Computed values

Crystal; System; Theory; Remark; Minimum bond distance r_min(Al–O) [Å]; Length of the longest aluminum–oxygen bond [Å]
bare (0001) surface of α-Al2O3; "surface Al atom (bonded to 6 O; 0.6 Å below the adsorbate-free surface's top heavy atom) beside intact adsorbed AlEt3, surface concentration Γ = 0.73 nm⁻²"; r2SCAN+rVV10; at best metastable, as a reacted form is lower; 1.73; 2.24